First-principles data

At the r2SCAN+rVV10 level, Ge(100)-(2×1), with one H on each dimer atom, after replacing 3.1 H per nm² by Cl (1.28 nm² cell) (remark: from a provisional projection) shows an arithmetic mean of the Cl-Ge ICOHP over added Cl atoms bonded to 1 Ge of -6.21 eV and an avg. Cl-Ge bond order from ICOBI, added Cl on 1 Ge of 0.87.